Calculated properties

Crystal	Space group	System	Method	Volume [Å³/atom]
Zr2Ti3VC6	P4/mmm	-	r2SCAN	11.0
CdAlBiTe	Cm	-	PET-MAD-S 1.6+D3(BJ) (machine-learned potential)	33.1
CrGa2S4	P-3m1	+1.5% biaxial strain in the (0001) plane	r2SCAN+rVV10	20.6
LaYW2N6	Amm2	-	PBEsol	14.2